Simulation summary

r2SCAN run on Ba₂Sr₃GaAl₅ [P-6m2] (remark: metallic, and in good metals electrons carry most of the heat) finished: bulk over shear modulus = 1.92, longitudinal sound speed = 3.88 km/s, transverse sound speed = 2.15 km/s, mean sound speed = 2.39 km/s, Debye temperature = 230 K, minimum lattice thermal conductivity = 0.47 W/(m K)
r2SCAN+rVV10 run on Sr₃InP₃ [Cmce] finished: bulk over shear modulus = 2.33, longitudinal sound speed = 4.45 km/s, transverse sound speed = 2.33 km/s, mean sound speed = 2.60 km/s, Debye temperature = 254 K, minimum lattice thermal conductivity = 0.55 W/(m K)